Computed values

| crystal | functional | interfacial work of separation [J m-2] | smallest cross-interface atomic separation [Å] | interface dipole (ID) [eV] |
|---|---|---|---|---|
| SrBi2O4(100)/Tm2O2S(01-11) junction | r²SCAN+rVV10 | 0.417 | 2.38 | -1.06 |
| RbLaO2(0001)/AgCl(100) junction, coincidence cell 4 | r²SCAN+rVV10 | 0.392 | 3.31 | -2.33 |